Formula & System & Functional & Remark & Standard Gibbs free energy change at 25 °C [kJ/mol] \\
\hline
the aqueous conversion of [AgI3]²⁻ (trigonal planar, singlet) to [AgI3(H2O)]²⁻ (tetrahedral, singlet) & balanced by liquid water & ωB97M-V/SMD//B3LYP-D4 with 12 explicit outer waters and a learned potential's vibrations & not checked against measurements; unsure by about 10 kJ/mol & 2.0 \\
change from [Zr(OH)$_{4}$(H$_{2}$O)$_{2}$] (distorted octahedron, spin multiplicity 1) to [Zr(OH)$_{4}$(H$_{2}$O)] (trigonal bipyramid, spin multiplicity 1) in aqueous medium & balanced by liquid water & ωB97M-V/SMD//B3LYP-D4 with no outer waters & not checked against measurements & 7.4 \\
the aqueous conversion of [Pb(C3H2O4)(H2O)3] (seesaw, singlet, ligand bound by 1 carboxyl O) to [Pb(C3H2O4)(H2O)4] (square pyramidal, singlet, ligand bound by 1 carboxyl O) & balanced by liquid water; ligand, in any protonation state: malonate & ωB97M-V/SMD//B3LYP-D4 with 12 explicit outer waters and a learned potential's vibrations & not checked against measurements; unsure by about 10 kJ/mol & 20.0 \\
the aqueous conversion of [Sr(NO3)(H2O)8]⁺ (capped square antiprismatic, singlet, ligand bound by 1 O) to [Sr(NO3)(H2O)6]⁺ (dodecahedral, singlet, ligand bound by 2 O) & balanced by liquid water; ligand, in any protonation state: nitrate & r²SCAN-D4/SMD//B3LYP-D4 with no outer waters & not checked against measurements & -9.3 \\
aqueous conversion of [Ge(H2SiO4)(OH)4]²⁻ (trigonal bipyramidal, singlet, ligand bound by 1 O, protonated at O ×2) to [GeO(H2SiO4)(OH)2]²⁻ (tetrahedral, singlet, ligand bound by 1 O, protonated at O ×2) & balanced by liquid water; ligand, in any protonation state: silicate & r²SCAN-D4/SMD//B3LYP-D4 with no outer waters & not checked against measurements & 13.4 \\
the aqueous conversion of [Mn(C3H4N2)(H2O)5]²⁺ (octahedral, sextet, ligand bound by 1 ring N, protonated at ring N) to [Mn(C3H4N2)(H2O)4]²⁺ (trigonal bipyramidal, sextet, ligand bound by 1 ring N, protonated at ring N) & balanced by liquid water; ligand, in any protonation state: pyrazole & PBE0-D3(BJ)/SMD//B3LYP-D4 with no outer waters & not checked against measurements & 14.7 \\
aqueous conversion of [TaOF3(OH)(H2O)]⁻ (octahedral, singlet) to [TaF3(OH)3(H2O)]⁻ (pentagonal bipyramidal, singlet) & balanced by liquid water & ωB97M-V/SMD//B3LYP-D4 with 12 explicit outer waters and a learned potential's vibrations & not checked against measurements; unsure by about 10 kJ/mol & 32.0 \\
the aqueous conversion of [NbOCl(OH)3(H2O)]⁻ (distorted octahedral, singlet) to [NbOCl(OH)3]⁻ (square pyramidal, singlet) & balanced by liquid water & PBE0-D3(BJ)/SMD//B3LYP-D4 with no outer waters & not checked against measurements & -6.3 \\